1. Sc-Sn-Bi compound Sc$_2$Sn$_3$Bi [I4$_1$/amd], neutral Bi$_{Sc}$ center, 24-atom cell: PBEsol density of states within about 0.4 eV of the Fermi energy 0.515 states/eV per atom
2. Hf-Cr-Al compound Hf$_2$Cr$_3$Al [R$\bar{3}$m], neutral Al$_{Hf}$ center, 24-atom cell: rMS-RPBEl density of states within about 0.4 eV of the Fermi energy 1.006 states/eV per atom
3. NbPtS$_3$Se [Pm], neutral V$_{S}$ center (site 1 of 3), 24-atom cell: SCAN+rVV10 density of states within about 0.4 eV of the Fermi energy 0.283 states/eV per atom
4. TiNi$_9$Sb$_2$ (titanium nickel antimonide) [P4/mmm], neutral Sb$_{Ti}$ center, 48-atom cell: PBEsol density of states within about 0.4 eV of the Fermi energy 0.669 states/eV per atom